DFT results

[LAK on r²SCAN geometries] a-InGaZnO₄ at a low density of 5.53 g/cm³, O atom (bonded to 4 In; to 3 In without the defect; 2.91 Å from the defect) at an O vacancy holding one H (charge -1; as H on metal; the missing O was bonded to 1 In, 1 Ga and 1 Zn; nearest metals Zn at 1.8 Å, In at 2.4 Å, Ga at 2.8 Å, In at 2.9 Å and Zn at 3.0 Å) (remark: such values missed their lab check; a learned potential made the glass; metals trap two of the electrons, and in HSE06 such forms are almost never as stable as charge +1; includes a lasting rearrangement of the glass): ¹⁷O quadrupole coupling C_Q (eQV_zz/h) = 1.44 MHz
[HSE06] Al₂O₃-covered, gallium-terminated GaAs(001), Ga atom (bonded to 1 H at 1.58 Å, 1 O at 1.93 Å and 2 As at 2.41 to 2.44 Å; 0.8 Å into the GaAs from the interface) in a stack (remark: one small model of the interface): q_IAO(Ga) in the ground state = 0.43 e
[ωB97M-V/SMD//B3LYP-D4 with 12 explicit outer waters] aqueous [HfCl4(OH)2]²⁻, octahedral, singlet: total IAO charge of the explicit outer hydration shell = -0.34 e
[ωB97M-V/SMD//B3LYP-D4 with no outer waters] neutral complex [Pd(C₃H₂O₄)(H₂O)₂] in water, square planar, singlet, ligand bound by 2 carboxyl O; ligand, in any protonation state: malonate: Pd–ligand Wiberg bond order (carboxyl O donor) = 0.43, WBI for the Pd–O_water bond = 0.26
[rev-vdW-DF2 on r²SCAN+rVV10 geometries] PSG with a 1:8 P:Si atomic ratio (modeled as Si₃₂P₄O₇₄), reaction P=O + NH3 → P(NH2)-OH of one molecule with one P=O bond, at one 1.45 Å bond picked as typical, with the attacked P bonded to 4 O, and the double bond's O to 1 P (remark: barely checked against measurements; the glass is a bond-switching model; probably about 0.2 eV too low, to judge by coupled cluster on molecules): transition-state energy relative to the gas-phase molecule and pristine glass = 1.33 eV, reaction barrier measured from the molecule's most stable state beside the bond = 1.70 eV
[r²SCAN+rVV10] monoclinic (P21/c) ZrO2 with Te on 6.25% of the cation sites, stress-free, one quasi-random Zr30Te2O64 cell: β angle = 99.1 degrees, cell volume per cation = 35.49 Å3
[transition-state theory on optB88-vdW//r²SCAN+rVV10] clean (110) surface of tungsten, ZrCl4 adsorbed on a full inhibitor layer of butanethiol (bound by BuSH → C4H9* + S* + ½ H2; 2.7 per nm²), less one molecule per cell,, 1.48 nm² cell (remark: not checked against measurements; with estimated vibrations): Arrhenius parameter Ea of molecular desorption at 250 °C = 2.23 eV, 150 °C rate constant for desorption as the intact molecule, as log10(k/s⁻¹) = -8.9, 250 °C rate constant for desorption as the intact molecule, as log10(k/s⁻¹) = -3.8, 350 °C rate constant for desorption as the intact molecule, as log10(k/s⁻¹) = -0.4
[PBEsol] single Zn adatom on Si(111), with one CH3 on each top Si atom (remark: the same calculation in r2SCAN+rVV10 missed its lab check on metal adatoms): E_ads (vs. isolated atom, negative = bound) = -0.041 eV